According to r²SCAN, orthorhombic magnesium cadmium sulfide MgCd₂S₃ (Cmc2₁, orthorhombic) has a κph,a (300 K, r2SCAN BTE) of 6.34 W/m-K, a b-axis κl at T = 300 K obtained by solving the BTE with the r²SCAN functional of 6.78 W/m-K, a κL along c at 300 K (r2SCAN-BTE) of 7.57 W/m-K, a phonon mean free path at 50% cumulative lattice thermal conductivity at 300 K (BTE, r2SCAN) of 185.3 nm, a direction-averaged phonon thermal conductivity of the isotopically pure crystal at 300 K from the Boltzmann transport equation with r2SCAN of 7.04 W/m-K and a four-phonon contribution to the total scattering rate of heat-carrying phonons at 300 K (BTE, r2SCAN) of 17.5 %.
According to r²SCAN, orthorhombic intermetallic Tm₂FeCo₂ (Immm, orthorhombic) has a modulus of rigidity of 33 GPa and an elastic modulus (E) of 89 GPa.
At the MPB, on r2SCAN+rVV10 with the gap of HSE06 level, Ca5In2Sb6 (Pbam) (remark: the shortest wavelength that was tried) shows a lower wavelength bound of a waveguide's anomalous-dispersion regime of 2184 nm.
According to r2SCAN+rVV10, orthorhombic GeO₄Sn (Cmmm, orthorhombic) has a modulus of rigidity of 118 GPa and an elastic modulus (E) of 303 GPa.
At the r²SCAN level, rhombohedral As₄S₃Sc₈ (R3̄m, rhombohedral) shows a total magnetic moment per atom of 0.00 μB per atom.
According to r2SCAN, from the Fermi surface, rhombohedral intermetallic Nb₃Mo₃AlSn (R3, rhombohedral) has an average unscreened plasma frequency of 1.84 eV.
According to r²SCAN, YIr2Si2 (I4/mmm) has an enthalpy of formation of -1.18 eV atom⁻¹.
At the HSE level, triclinic Al₂O₁₁Te₄ (P1, triclinic) shows a static k value of 7.6.
According to Boltzmann equation in r2SCAN+U, triclinic B₄Bi₂Cu₅O₁₄ (P1̄, triclinic) has a relative contribution of phonon coherences to the lattice thermal conductivity at 300 K (BTE, r2SCAN+U) of 22.23 % and a mean fractional phonon linewidth ⟨Γ/ω⟩ at T = 300 K from r²SCAN+U of 3.6 %.
At the HSE level, grossite calcium dialuminate shows a κph at 300 K along the most thermally conductive direction, from the BTE at the HSE06 level of 12.24 W/m-K.
At the derived from displacements and Berry phases for the dielectric response (r2SCAN+U) level, double perovskite Lu₂MnNiO₆ shows a mean wavenumber of the polar vibrational modes of 238 cm-1.
At the r2SCAN+rVV10 level, triclinic scandium telluride ScTe₅ (P1̄, triclinic) (temperature: 300) shows a κL along c at 300 K (r2SCAN-BTE) of 0.54 W/m-K.